DFT results

| Compound | Symmetry | System | Theory | Remark | Result |
|---|---|---|---|---|---|
| reaction NiCp(NO)(g) + 5 NH3(g) → Ni(s) + 5 HCN(g) + 15/2 H2(g) + NO(g) | - | - | ωB97M-V with measured sublimation enthalpies | this method missed its lab check | Δ_rH(298 K) 7.94 eV |
| MoP | P6̄m2 | vacancy-mediated gallium diffusion, Mo sublattice, paired with V_Mo, rich limits at the elemental references or the onset of spontaneous vacancy formation, other compounds not considered | optB86b-vdW on r²SCAN geometries | the same calculation in r2SCAN missed its lab check; a structure wasn't relaxed in its final electronic state; diffusion in real samples may be far faster | activation energy of diffusion with equilibrium vacancies, Mo-rich 5.46 eV; activation energy of diffusion with equilibrium vacancies, P-rich 4.08 eV |
| Si–Si scission by aqueous NH₄⁺/HF₂⁻ in SiH(OH)₂-SiH₃ (Si cluster model) | - | associative reaction path, 1 M etchant as a preformed complex, 3 added explicit waters | ωB97M-V/SMD//B3LYP-D4 | this method missed its lab check | ΔE_el(separated reactants → product complex) -171.0 kJ/mol |
| Ru | P6₃/mmc | (0001) cleavage with Ir replacing Ru atoms at the fracture plane, 3.95 Ir atoms/nm² (1 per 4 primitive surface cells), charge-neutral supercell, cleaved between atomic layers 2.13 Å apart | RPBE on rescaled r²SCAN geometries | not checked against measurements | Griffith work of fracture after relaxation (both fracture surfaces together) 4.75 J m-2 |
| Si replacing C near the SiO₂/4H-SiC interfaces on both polar faces (model 3) | - | in 4H-SiC, 3.8 Å from Si-face SiO₂/4H-SiC(0001) interface 1, site coordinated by 4 Si | HSE06 hybrid DFT | one site in one model; this method missed its lab check | +1/0 trap level above the valence band edge of 4H-SiC 0.28 eV; ε(+1/0) relative to the conduction band minimum of 4H-SiC, measured downward 2.86 eV; trap energy E_T − E_V for the +1/0 transition, with respect to the a-SiO₂ valence band 2.75 eV; E_c − E(+1/0), amorphous SiO₂ 4.73 eV |
| Q³ α-cristobalite SiO₂(101) surface (4.9 SiOH nm⁻²) | - | band of the O-H stretch of weakly hydrogen-bonded OH bonded to Si (one mode per cell) at the reacting site before the step O-Ru(C5H5)* + H2O + H2O → O-Ru(OH)* + CpH + H2O (earlier: RuCp2 binds at O-H and loses Cp as CpH), 1.6 nm² per periodic cell | DFT (PBEsol) | not checked against measurements | infrared intensity per cell for polarization perpendicular to the surface 8.2 km/mol |
| amorphous InGaZnO₄ with a surface OH density of 6.9 nm⁻² | - | band of the bend of OH bonded to Ga and In (the higher in wavenumber of 2 such; one mode per cell) at the reacting site before the step O-H* + O-SiH2(NHtBu)* → (O)2SiH2* + tBuNH2 (earlier: SiH2(NHtBu)2 binds at O-H and loses NHtBu as tBuNH2), 1.2 nm² per periodic cell | rev-vdW-DF2 | not checked against measurements; one small patch, and a learned potential made the glass | infrared intensity per cell for polarization perpendicular to the surface 7.4 km/mol |
| wurtzite AlN | P6₃mc | calcium replacing aluminum neighboring silicon replacing aluminum, energetically preferred configuration in each charge state | HSE06 hybrid DFT | the spin is unsure; the pair may not be bound; not checked against measurements | change in charged-state formation energy at E_F = VBM, q = +2, hydrostatic ΔV/V = -1.5% 182 meV; change in charged-state formation energy at E_F = VBM, q = +2, hydrostatic ΔV/V = +1.5% -178 meV; formation energy at -2% (001) biaxial strain relative to the unstrained crystal, charge state +2, Fermi level at the valence band maximum 44 meV; change in defect formation energy at -1% strain under uniaxial stress along [100] for charge state +2, most favorable orientation, Fermi level at the VBM -17 meV; change in defect formation energy at +1% strain under uniaxial stress along [100] for charge state +2, most favorable orientation, Fermi level at the VBM -33 meV |
| a-In-Ga-O (cation ratio In:Ga = 1:5) | - | O atom (bonded to 2 Ga; 1.76 Å from the defect) at interstitial H (charge +1; as a hydroxyl; nearest metals Ga at 2.5 Å, Ga at 2.6 Å, In at 2.7 Å, Ga at 3.2 Å and Ga at 3.4 Å) | r2SCAN meta-GGA | such values missed their lab check; a learned potential made the glass; includes a lasting rearrangement of the glass | C_Q(¹⁷O) 4.75 MHz; EFG tensor asymmetry 0.60 |
| dissociation of adsorbed Al(CH₃)₃ into adsorbed Al(CH₃)₂ and adsorbed CH₃ on Rh(111) bearing 1.9 acetylacetonate ligands per nm² | - | 1.57 nm² cell, acac: acetylacetonate | r²SCAN+rVV10//rev-vdW-DF2 | the same calculation in rev-vdW-DF2 missed its lab check on clean surfaces' barriers; the slab's lower magnetic state isn't used; the clean surface's cell may differ in width | transition-state destabilisation relative to the clean surface, both energies referenced to the gas (positive = less stable) 0.48 eV |
| diamond (Fd-3m) with Al on 0.781% of the C sites (1.4×10²¹ cm⁻³) | - | periodic array of neutral dopants, at the undoped r2SCAN lattice, no spin-orbit coupling | HSE06 on r²SCAN geometries | not checked against measurements | calculated band gap E_g of the undoped host 5.295 eV |
| V_Sn center (V = vanadium) in free-standing monolayer SnS₂ (1T polytype) | - | - | HSE06 hybrid DFT | a hybrid suits the metal reservoir poorly; not checked against measurements | E_f(q = 0) relative to bcc V and α-Sn -1.19 eV |
| amorphous Si3N4 with 4.3 NH2 and 4.3 NH per nm² | - | etch step (*N)SiF3 + HF(g) → *NH + SiF4(g) (HF breaking the last Si-N back bond, with a neighbouring group of the surface as the proton's relay; once the site has reacted with 2 HF), at the Si that starts bonded to F at 1.57, F at 1.58, F at 1.59 and N at 1.68 Å, whose 1.68 Å bond breaks, 1.16 nm² cell | HSE06-D3(BJ)//r²SCAN+rVV10 | one patch of a glass that a learned potential made; one site of one small amorphous model; the reference surface relaxed to a lower form; the surface is metastable, as it has a lower form | calculated E_gap (thin slab, incl. surface states, before reaction) 4.88 eV; vacuum-referenced highest occupied eigenvalue of the slab prior to the step -5.74 eV; slab conduction band minimum (CBM) including surface states, relative to vacuum, before reaction -0.86 eV |
| monoclinic HfO2 | P21/c | S on O's site next to Zr on Hf's site, charge 0, on the O site with 3 Hf at 2.04 to 2.14 Å, atom: Zr with 6 O at 2.04 to 2.28 Å and 1 S at 2.55 Å, part of the defect | PBEsol ΔSCF on r²SCAN geometries | such values missed their lab check, which had only other elements | Zr 3d core-level binding energy shift relative to substitutional Zr on the Hf site in charge state 0 -0.17 eV |
| the aqueous oxidation of the Si-B bond of SiH2(OH)-BH3⁻ (a cluster model of boron-doped silicon) by H2O2 | - | 3 further explicit waters, etchant at 1 mol/L, an alternative to the lowest path found, multistep oxidation | ωB97M-V/SMD//B3LYP-D4 | this method missed its lab check | Δ‡G at 25 °C (greatest increase from the reactants or any preceding local minimum) 149.6 kJ/mol |
| bare GaN(101̄0) surface | - | surface Ga atom (bonded to 3 N, and to F of the adsorbate; 0.2 Å above the adsorbate-free surface's top heavy atom; one of 3 alike) beside reacted NF3 (split into N2 (with N from the slab, on Ga) and 3 × F (on Ga)), coverage 1.01 × 10¹⁴ cm⁻² | PBEsol ΔSCF on r²SCAN+rVV10 geometries | its lab check passed, but had no case like this; other products may be lower | Ga 2p3/2 core-level shift with respect to the substrate line 0.77 eV |
| Au on Si's site near the interface of SiO2 on Si0.75Ge0.25(001) strained to Si | - | at a depth of 3.6 Å in the Si₀.₇₅Ge₀.₂₅ from interface 1 | r2SCAN meta-GGA | one site in one model; shallow levels aren't counted | thermodynamically stable charge state for E_F at the Si₀.₇₅Ge₀.₂₅ valence band maximum 0.00 e; thermodynamically stable charge state at E_F = E_CBM in Si₀.₇₅Ge₀.₂₅ -1 e |
| SiO₂ on (001)-oriented Si₀.₅Ge₀.₅ strained to match the silicon lattice | - | Si atom (bonded to 2 Si at 2.33 to 2.34 Å and 1 Ge at 2.38 Å; 0.0 Å from the defect's centre; 0.7 Å into the Si0.5Ge0.5 from the interface) at a Si dangling bond (backed by two Si and one Ge, a model of the Pb1 centre) (charge -1; 0.7 Å into the Si0.5Ge0.5 from the interface) in a stack | HSE06 ΔSCF | atoms' shifts narrowly missed their lab check; one small model of the interface; the alloy is an ordered stand-in; the frozen core made Si's shifts 12% too large in test molecules | Si 2p core-level shift (CLS) from the mean binding energy inside the Si₀.₅Ge₀.₅ in the absence of the defect -1.63 eV |
| single Br atom inserted into amorphous Ru₅₀Ta₅₀ | - | averaged over structural models | r2SCAN meta-GGA | not checked against measurements; a site's energy may be too low, if the glass itself settled; a most stable site has a host atom moved to another place, and a lower one may have been missed; a learned potential made the glass | ZPE contribution to the solution energy at the most stable site, referenced to Br₂ molecules in the gas phase 0.02 eV |
| initially bare Mo(100), then modified (added F: 20.2 per nm²) | - | recoil ejection of F from the surface, kick along the outward normal to the F atom, which has 1 F-Mo bond to the surface and is outermost, 0.79 nm² cell at 0 K, one trajectory after a recoil of 6.081 eV | r²SCAN molecular dynamics | - | normal kinetic energy of the F atom at 7.1 fs 4.85 eV; normal kinetic energy of the F atom at 15.41 fs 3.16 eV; normal kinetic energy of the F atom at 25.5 fs 2.05 eV; normal kinetic energy of the F atom at 37.41 fs 1.42 eV; normal kinetic energy of the F atom at 50.8 fs 1.14 eV |
| bare NiAl(110) surface | - | ordered monolayer of the thiol C18H38S (R-SH → RS* + ½ H2, R = octadecyl), grafting density 4.33 molecules/nm², 1 per simulation cell | r²SCAN+rVV10 on rev-vdW-DF2 geometries | this kind of calculation missed its lab check; such changes were mostly too negative | Φ_coated − Φ_uncoated -1.79 eV |
| Ag | Fm3̄m | substitutional scandium atom | PBEsol on r²SCAN geometries | not checked against measurements | E_sol(Sc) vs. bulk Sc -1.01 eV |
| 4H-SiC | P63mc | B on C's site next to Ga on Si's site, 4H polytype, charge 0, on the C site with 4 Si at 1.89 Å and the Si site with 4 C at 1.89 to 1.90 Å | r2SCAN meta-GGA | such values missed their lab check | average initial-state C 1s core-level shift (CLS, binding-energy scale) from pristine bulk for 2 atoms in the shell 2.5 Å from the defect center, lower in value of the shell's 2 environments -0.07 eV; initial-state C 1s core-level binding energy shift relative to the pristine crystal for an atom 2.5 Å from the defect center (higher value of 2 inequivalent site types at that distance) 0.03 eV; average initial-state C 1s core-level shift (CLS, binding-energy scale) from pristine bulk for 2 atoms in the shell 3.9 Å from the defect center, lower in value of the shell's 2 environments 0.17 eV; initial-state C 1s core-level binding energy shift relative to the pristine crystal for an atom 3.9 Å from the defect center (higher value of 2 inequivalent site types at that distance) 0.32 eV; initial-state C 1s core-level binding energy shift relative to the pristine crystal for an atom 5.5 Å from the defect center 0.13 eV |
| a-InGaZnO (In:Ga:Zn = 1:3:6) | - | O atom (bonded to 1 Ga and 2 Zn at 1.83 to 1.96 Å), quenched, defect-free, sample ID 7 | LAK on r²SCAN geometries | such values missed their lab check; a learned potential made the glass | C_Q(¹⁷O) 4.88 MHz |
| near-interface V_As–F defect at Al₂O₃ on the cation-terminated In₀.₅Ga₀.₅As(001) surface | - | 2.0 Å below interface 1 on the In₀.₅Ga₀.₅As side, top Al₂O₃/cation-terminated In₀.₅Ga₀.₅As(001) interface | r2SCAN meta-GGA | one site in one model; includes a wider rearrangement of the stack; not checked against measurements | dissociation energy for release of a free F atom, defect charge q = 0 in both initial and final states 4.98 eV; dissociation energy for release of a free F atom, defect charge q = -1 in both initial and final states 4.28 eV; dissociation energy for release of a free F atom, defect charge q = -2 in both initial and final states 5.13 eV; energy cost of removing the bound F as a free atom with the Fermi energy at the valence band edge E_v of In₀.₅Ga₀.₅As 4.54 eV; energy gain on capture of a neutral F atom from vacuum (Fermi level at the centre of the In₀.₅Ga₀.₅As gap, positive if exothermic) 4.64 eV; energy cost of removing the bound F as a free atom with E_F at the conduction band edge of In₀.₅Ga₀.₅As 4.74 eV |
| As-site-doped AlAs (F-43m) with 6.8×10²⁰ Ge atoms per cm³ (3.12% of that sublattice) | - | without spin-orbit coupling, periodic arrangement of neutral dopant atoms, undoped bulk r2SCAN cell dimensions | LAK on r²SCAN geometries | not checked against measurements | VBM position above E_F 0.112 eV; E_C − E_F 2.123 eV |
| zinc-blende GaAs | F-43m | N on As's site next to a vacancy of Ga, charge -1, C3v symmetry, atom: the defect's N, with 3 Ga as neighbours | r2SCAN meta-GGA | the ground state's spin is unsure; the cell may be too small | largest eigenvalue of the on-site force-constant matrix (all other atoms held fixed) 17.8 eV/Å²; on-site force constant along the intermediate principal axis (all other atoms fixed) 17.8 eV/Å²; on-site force constant along the softest direction (all other atoms fixed) 3.56 eV/Å² |
| bilayer of GaSe-type Ga2SSe (S-Ga-Ga-Se from the bottom) on PtSe2 in AbC CbbC stacking | - | site letters run upward, cations lowercase and anions uppercase, layers constrained to equal in-plane lattice constants | HSE06-D3(BJ) on r²SCAN+rVV10 geometries | not checked against measurements | electrostatic potential jump from the vacuum below to the vacuum above 267.8 mV |
| water-induced Al–O bond scission in aqueous Al(OH)F(H₂O)-OAl(OH)₂(H₂O) (a molecular model of Al₂O₃) | - | neat H₂O, hydrolytic route, 3 added explicit H₂O | ωB97M-V/SMD//B3LYP-D4 | this method missed its lab check; includes the metal's uptake of water; the metal may hold too few waters; forms with a further bridge, which can be much lower, were left out | G(reactant complex) − G(separated reactants) at 25 °C -25.2 kJ/mol; Gibbs energy ΔG of the post-reactive complex relative to the reactants at infinite separation (25 °C) -12.0 kJ/mol |
| amorphous In-Zn oxide (In:Zn = 1:5) | - | In atom (bonded to 5 O; 2.91 Å from the defect) at interstitial H (charge +1; as a hydroxyl; nearest metals Zn at 2.3 Å, Zn at 2.4 Å, In at 2.5 Å, In at 2.7 Å and Zn at 2.9 Å) | HSE06 on r²SCAN geometries | such values missed their lab check, which had only other elements; a learned potential made the glass | QCC C_Q for In-115 298 MHz |
| amorphous Hf2Si2O5N2 | - | reaction Si-N + HCl → Si-Cl + H-N of one molecule with one Si-N bond, at one 1.72 Å bond picked as typical, with the attacked Si bonded to 2 O and 2 N, and the leaving N to 3 Si at angles of 109° and 128° to the bond | r²SCAN+rVV10 | this method missed its lab check on reaction energies; a learned potential made the glass; other bonds change too; the search is unsure in glasses with a metal; the attacked bond doesn't fully break | Δ_rE relative to the infinitely separated molecule and glass, negative if exoergic 0.66 eV |
| BN | F-43m | recoiling N atom, bonded to 4 B, 184-atom cell at 0 K, kicked about 3° off [100], 52° from pointing at a bonded neighbour, on a line that passes 0.2 Å from the N atom 3.6 Å ahead, one trajectory after a recoil of 29.7 eV | r²SCAN molecular dynamics | - | potential energy increase ΔU with respect to the ideal lattice after 26.95 fs 24.34 eV; potential energy increase ΔU with respect to the ideal lattice after 39.63 fs 22.59 eV; potential energy increase ΔU with respect to the ideal lattice after 58.65 fs 22.39 eV; potential energy increase ΔU with respect to the ideal lattice after 87.87 fs 21.83 eV; potential energy increase ΔU with respect to the ideal lattice after 131.21 fs 21.59 eV |